- CuO (space group P42/mmc), (101) surface, 15.1 Å film: DFT (PBEsol) work function 5.42 eV [measured: CuO (C2/c): work function 5.34 eV (photoelectric threshold of semiconductor, surface possibly not fully clean)]